Simulation summary

Task: estimate the r²SCAN result for GaZn2Rh3 (Cmmm, no. 65) (remark: metallic, and in good metals electrons carry most of the heat).
Answer: bulk-to-shear modulus ratio 2.19, longitudinal sound velocity vL 5.55 km s⁻¹, S-wave velocity VS 2.96 km s⁻¹, mean sound speed 3.30 km s⁻¹, characteristic Debye temperature Θ 415 K and minimum lattice thermal conductivity 1.1 W m⁻¹ K⁻¹

Q: What does r²SCAN give for GaNiSm3S7 (P63, no. 173) (remark: 4f levels left out)?
A: The energy above the ground-state hull is 0.0 meV per atom, the ρ is 5.25 g/cc and the total mag. moment w/o 4f contribution is 0.00 μB per formula unit.

Q: What does r2SCAN+U give for KCu4As3O12 (C2/c, no. 15)?
A: The average net Bader charge per K atom is 0.85 e, the average net Bader charge per Cu atom is 1.30 e, the average net Bader charge per As atom is 2.82 e and the average net Bader charge per O atom is -1.21 e.

Q: What does r2SCAN+rVV10 give for TiCsSbO4 (P21/m, no. 11)?
A: The calculated lowest direct bandgap including spin-orbit interaction is 3.64 eV.

Q: What does r²SCAN give for Au7Ag4Pt (P-1, no. 2)?
A: The Pt 5d partial density of states at the Fermi level per eV per Pt atom is 0.29, the Ag 4d partial density of states at the Fermi level per eV per Ag atom is 0.046 and the Au 5d partial density of states at the Fermi level per eV per Au atom is 0.071.

Q: What does r2SCAN+rVV10 give for Rh4BaSb12 (Im-3, no. 204)?
A: The interband ε2 at 3 eV is 23 and the interband ε2 at 5 eV is 8.8.

Task: estimate the r2SCAN+rVV10 shifted to the HSE06 gap result for C28H24CoN18 (P-1, no. 2).
Answer: refractive index in the long-wavelength limit 1.67, ε_inf 2.80, n(589 nm) 1.69, static electronic birefringence 0.188, Δn(589 nm) 0.201 and Abbe number 49

Task: estimate the r²SCAN result for AgPdBa5 (P21/m, no. 11).
Answer: magnetization M 0.00 Bohr magnetons per atom

Task: estimate the r²SCAN result for Nb2CoIrSn2 (Pm).
Answer: effective hole mass parallel to b 0.99 m0, hole effective mass at 3° from the a axis 1.0 m0 and effective hole mass along a direction tilted 3° from the normal to the a–b plane 2.1 m0

Task: estimate the r²SCAN result for Al3NiMo12 (Pmmm, no. 47).
Answer: reflectivity for light of wavelength 450 nm 59 %, reflectivity for light of wavelength 550 nm 60 %, reflectivity for light of wavelength 633 nm 60 % and reflectivity for light of wavelength 650 nm 60 %

Q: What does r2SCAN+rVV10 give for VMnTe3 (P21/m, no. 11)?
A: The magnitude of the V quadrupole coupling constant is 1.92 MHz and the highest pure quadrupole resonance frequency of vanadium is 0.411 MHz.

Q: What does r²SCAN give for InYLa (P63/mmc, no. 194)?
A: The optical absorption per unit volume of a small spherical particle in water between 400 and 700 nm is 19 μm²/μm³ and the optical absorption per unit volume of a small spherical particle in water between 700 and 1350 nm is 6.2 μm²/μm³.

Task: estimate the r²SCAN result for ZrHfMg2N4 (P2/m, no. 10).
Answer: elastic modulus c11 348 GPa, elastic modulus c12 92.3 GPa, elastic modulus c13 77.6 GPa, elastic modulus c22 459 GPa, elastic modulus c23 74.1 GPa and elastic modulus c33 459 GPa

Q: What does r²SCAN give for Ba2TaNb4O9 (P4/mmm)?
A: The electronic DOS at the Fermi energy is 0.14 per eV per atom.

Task: estimate the r2SCAN+rVV10 result for NpHg3Se2Cl6 (C2/m, no. 12).
Answer: saturation magnetisation μ_0M_s 0.10 T

Q: What does r²SCAN give for GaNiBa (P21/c, no. 14)?
A: The Ba 5d partial density of states at the Fermi level per eV per Ba atom is 0.51, the Ni 3d partial density of states at the Fermi level per eV per Ni atom is 0.53, the Ga 4s partial density of states at the Fermi level per eV per Ga atom is 0.035 and the Ga 4p partial density of states at the Fermi level per eV per Ga atom is 0.72.